When cubic AlSrNaH6 [F-43m] is calculated with PBEsol, the bulk modulus is 37 GPa.
When monoclinic Nb2CP2 [C2/m] is calculated with HSE06+D3(BJ), the bulk modulus is 222 GPa.